rutile TiO2/SnO2 (100) superlattice, P2 structure, 7/1 cation layers per period, no external stress, axes as in undistorted rutile; DFT-PBEsol (remark: not checked against measurements; the rutile cell can't hold a distortion that may lower it; functionals disagree on whether it's polar; the cell is polar, so this may be a frozen ferroelectric's response; undoped rutile TiO2 comes out much too soft); ionic polarization P_ion (nominal charges) 11.7 μC/cm²
Ge dangling bond with mixed back-bonding (two Si, one Ge) near SiO2-covered relaxed Si0.5Ge0.5(001), 0.5 Å into the Si0.5Ge0.5 from interface 2, total charge 0, reaction: Ge-H + NH3 → Ge-NH2 + H2; DFT (r2SCAN) (remark: one path at one site in one model; an end point may not be fully relaxed; the path dips below its start; not checked against measurements); initial-state energy relative to the isolated neutral passivated site and gas-phase NH3 0.00 eV
the reaction Al(CH3CH(CH2)CH3)(MeCp)* → Al(CH3CH(CH2)CH3)* + (MeCp)* on Al-terminated D023-ZrAl3(110); r²SCAN+rVV10//rev-vdW-DF2 (remark: this method puts whole depositions too far uphill); ΔrE for separately adsorbed species -0.23 eV
monoclinic ZrO2 (space group P21/c), N on O's site next to Sc on Zr's site, charge -1, spin 1/2, on the O site with 4 Zr at a mean 2.21 Å, about C1 symmetry, nucleus: Zr with 6 O at 2.09 to 2.25 Å and 1 N at 2.21 Å, 2.21 Å from the atom with the most spin; hybrid DFT (HSE06) (remark: this charge is never the stable one; the isotropic part lacks core polarization); ⁹¹Zr dipolar hyperfine term T (A∥ = a_iso + 2T) 0.70 MHz
(Si2O)≡Si• + Cl near the interface of HfO2/SiO2 on Si(001), interface 4 (lower Si(001) face in contact with SiO2), 0.5 Å into the Si; DFT (r2SCAN) (remark: one site in one model; shallow levels aren't counted; a lower structure may be missing); stable charge state throughout the Si band gap 0.00 e
wurtzite GaN (space group P6_3mc, hexagonal), calcium–phosphorus defect pair (CaGa–PN), M_tot = 1 μ_B at q = 0, M_tot = 0 μ_B at q = -1; HISS (remark: the pair isn't bound at some charges; such values missed their lab check); free-to-bound emission linewidth at 0 K (electron capture in charge state 0) 0.39 eV; PL FWHM (0 K, hole capture, initial charge -1) 0.37 eV
Hf0.5Zr0.5O2:Sc,H (antipolar Pbca, Sc = 6.25% of cations, H = 3.12% of anions), relaxed lattice parameters and positions (zero stress), one Hf15Zr15Sc2O62H2 SQS, no configurational averaging; HSE06 on r²SCAN+rVV10 geometries (remark: not checked against measurements); relative energy (polar Pca2_1 phase = 0) -6.8 meV per formula unit
an O vacancy with added NH near the interface of amorphous HfO2 on amorphous SiO2, 1.2 Å into the amorphous HfO2 from interface 1; hybrid DFT (HSE06) (remark: one site in one model; a nearby site is lower; a lower state of another sort isn't counted; a lower structure may be missing; the passivant doesn't stay bonded at the defect; includes a wider rearrangement of the stack; an unsure charge correction; its depth differs with its charge; not checked against measurements); NH binding energy Eb (free-radical reference, EF at the a-HfO2 VBM, positive = bound) 10.99 eV